Simulation summary

We ran PBEsol on Ba$_2$Ag$_2$PBi [P$\bar{6}$m2, #187] and found that its mass density is 7.055 g cm⁻³, its mean NN distance is 2.955 angstrom, its unit cell dimension a is 4.708 angstrom and its average distance from the Bi site to its 3 nearest neighbors is 2.718 angstrom.

We ran PBE on KScSn$_2$O$_6$ [Pmm2, #25] (remark: doubtful) and found that its orientationally averaged effective hole mass (harmonic average) is 3.106 m₀.

We ran LDA on rock-salt yttrium bismuthide and found that its D(E) averaged from about 0.2 eV below to about 0.2 eV above E$_F$ is 0.146 states/eV per atom.

When Al$_4$SbP$_3$ [P$\bar{4}$3m, #215] (ε_[001] = +2%, uniaxial) is calculated with PBEsol, the energy difference ΔE with respect to the unstrained lattice is 2.092 meV per atom and the σ (uniaxial, tension positive) is 1.548 GPa.

When NaLiCu$_2$O$_4$ [P$\bar{1}$, #2] is calculated with MACE-MPA-0 (machine-learned potential), the bulk modulus is 69 GPa.

When MnFe$_3$ [Pm$\bar{3}$m, #221] is calculated with PBE (remark: doubtful), the D(E) averaged from about 0.2 eV below to about 0.2 eV above E$_F$ is 1.665 states/eV per atom, the mean Fermi speed is 2.678 10⁵ m/s, the Hill-averaged shear modulus G$_H$ is 163.1 GPa, the E$_{Hill}$ is 410.5 GPa, the elastic constant C$_{11}$ is 415.5 GPa and the elastic constant C$_{12}$ is 217.5 GPa.

When TaWMo$_3$P$_5$ [P3m1, #156] is calculated with MS2 (remark: doubtful: it includes the strain energy of another functional's geometry), the ΔH$_f$ is -0.6 eV per atom.

When SnZnO2 [P4mm] is calculated with rVV10, the electron band mass is 0.35 m₀.

When Sc$_2$AlBN$_4$ [Pm, #6] (cell parameters taken from Ga$_2$AlBN$_4$) is calculated with PBEsol (remark: doubtful), the orientationally averaged effective hole mass (harmonic average) is 1.457 m₀.

When ScCu2InO4 [C2/m] (+1% uniaxial strain along [001]) is calculated with PBEsol, the unit cell dimension a is 11.56 angstrom, the b-axis length is 3.249 angstrom, the cell length c is 5.727 angstrom, the mass density is 5.493 g cm⁻³, the mean NN distance is 1.901 angstrom and the maximum first-shell bond length around copper is 1.824 angstrom.

When AlSc2InN4 [I4/mmm] is calculated with PBEsol, the Hill-averaged shear modulus G$_H$ is 143.4 GPa, the E$_{Hill}$ is 350.3 GPa, the elastic constant C$_{11}$ is 364.9 GPa, the elastic constant C$_{12}$ is 125.8 GPa and the elastic constant C$_{13}$ is 133.6 GPa.

We ran HSE06 on Hf$_2$ZrVO$_8$ [Cmmm, #65] and found that its net magnetization is 0.1 μ_B/atom.

When orthorhombic MnAl$_6$ (+1.5% isotropic strain within the (001) plane) is calculated with PET-OMAD-S (machine-learned potential), the energy difference ΔE with respect to the unstrained lattice is 4.136 meV per atom and the mean in-plane stress σ$_∥$ (positive = tensile) is 2.897 GPa.

We ran PET-OMAD-S (machine-learned potential) on Ba2YTi3O8 [P4/mmm] and found that its volume is 13 Å^3/atom.

When GeSn$_2$C$_3$ [P3m1, #156] is calculated with LDA, the D(E) averaged from about 0.2 eV below to about 0.2 eV above E$_F$ is 0.241 states/eV per atom.

When Bi$_2$TiCrO$_8$ [I$\bar{4}$, #82] is calculated with PBE (remark: doubtful), the electron band mass is 1.88 m₀.

We ran rSCAN on SrGeCO [P3m1] and found that its volume is 19 Å^3/atom.

When Hf$_2$TaNbC$_4$ [C2/m, #12] (-1.5% isotropic strain within the (001) plane) is calculated with PET-OMat-S (machine-learned potential), the volume is 12 Å^3/atom.

We ran PET-OMat-S+D3(BJ) (machine-learned potential) on K$_2$PdC$_2$ [P$\bar{3}$m1, #164] and found that its elastic constant C$_{44}$ is 6.04 GPa and its ν$_H$ is 0.318.

We ran PBEsol on Lu3AlN [Pm-3m] and found that its mass density is 9.785 g cm⁻³, its mean NN distance is 2.479 angstrom, its unit cell dimension a is 4.579 angstrom and its average distance from the Lu site to its 2 nearest neighbors is 2.290 angstrom.

We ran r²SCAN on a sheet of GeTe (+1% biaxial strain in its plane) and found that its energy difference ΔE with respect to the unstrained lattice is 1.240 meV per atom and its average in-plane stress σ$_{2D}$ (+ tensile, − compressive) is 0.440 N/m.

When ZrMo$_3$N$_4$ [P$\bar{6}$m2, #187] (P3m1-ordered, unlike-pair fraction 6%) is calculated with r²SCAN, the theoretical VBM–CBM gap is 0.0 eV.

When W$_2$Mo$_5$ [C2/m, #12] (uniaxial ε_[001] = -1.5%, ε$_⊥$ = 0) is calculated with optB88-vdW, the D(E) averaged from about 0.2 eV below to about 0.2 eV above E$_F$ is 0.575 states/eV per atom.

When Y$_5$Sb$_3$ [P6$_3$/mcm, #193] (ε_[1$\bar{1}$00] = +2%, uniaxial) is calculated with PET-MAD-S 1.6 (machine-learned potential), the volume is 28 Å^3/atom.